the reaction Ru(cymene)(tmm)* → Ru(cyclo[C(CH(CH3)2)CHCHC(CH2)CHCH])(tmm)* + H* on Ru(0001) precovered with 10.1 H per nm², 1.59 nm² cell, cymene: p-cymene, tmm: trimethylenemethane by optB88-vdW//rev-vdW-DF2 (remark: the same calculation in rev-vdW-DF2 missed its lab check on clean surfaces' barriers; the search may have missed a lower arrangement of the layer) → activation barrier from the adsorbed reactant 0.26 eV, energy of the transition state less that on the clean surface, both relative to the gas 0.35 eV
CCHCHCHCHCC(ads) → CCCHCHCHCC(ads) + H(ads) on the Mo(110) surface by r2SCAN+rVV10//rev-vdW-DF2 (remark: the same calculation in rev-vdW-DF2 missed its lab check) → activation barrier from the adsorbed reactant 0.97 eV